Computed values

A neutral Sr-site vacancy in Ba-Sr-Zn-Ga compound Ba₂SrZn₂Ga₂ in R3̄m, no. 166 (28-atom simulation cell) was studied in r²SCAN+rVV10, where its density of states within about 0.4 eV of the Fermi level equals 0.817 states/eV per atom.